Formula; Space group; Theory; Cell length a [angstrom]; Cell parameter along the c axis [angstrom]; Density ρ [g/cm^3]; Mean nearest-neighbour distance [angstrom]; Mean separation ⟨d⟩ between carbon and its 10 closest neighbors [angstrom]
Cr2C (dichromium carbide); I4/mcm; r2SCAN meta-GGA; 4.851; 4.525; 7.236; 2.120; 2.149